Calculated properties

Hf2ZrMo3N6 (P-62m), (10-10) surface, 4.4 Å film by GGA-PBEsol -> work function φ 4.0 eV
Y$_2$CoAl(110) surface (#123), slab thickness = 9.6 Å by WC (remark: doubtful) -> work function φ 3.0 eV
V$_4$C$_2$PS(11$\bar{2}$0) surface (#187), slab thickness = 7.6 Å by HSE -> work function φ 5.1 eV
Co3Ni3Cu (P63/m), (10-10) surface, 11.3 Å film by r²SCAN -> work function φ 4.5 eV
ScTiO(110) surface (#129), slab thickness = 4.4 Å by GGA-PBEsol -> work function φ 3.2 eV
TiRuRhZn, (110) film, about 9 Å thick, with Ag for the outermost Rh by r²SCAN -> work function φ 4.7 eV
WPt$_8$(001) surface (#139), slab thickness = 3.9 Å by r2SCAN+SOC -> work function φ 5.5 eV
Ba$_3$Rh(100) surface (#63), slab thickness = 10.6 Å by r²SCAN -> work function φ 2.3 eV